DFT results

I(ads) on CoSi(100) with mixed Co–Si termination and 13.7 Si(ads) per nm² already present, 1.17 nm² cell | rev-vdW-DF2 | shortest I–Si bond length between adsorbate and surface: 2.50 Å